At the r²SCAN level, cubic Ca3InN (Pm-3m) shows a mean atoms-in-molecules (AIM) basin volume for Ca of 15.0 Å³, a mean atoms-in-molecules (AIM) basin volume for In of 53.2 Å³ and a mean atoms-in-molecules (AIM) basin volume for N of 21.2 Å³.